TiAl3-type InPd3 (space group #139), substitutional Sn impurity at the Pd site (SnPd) (site 2 of 2), substituted fraction x = 1/24 by BEEF-vdW => average DOS within approximately ±0.4 eV of the Fermi level 0.435 states/eV per atom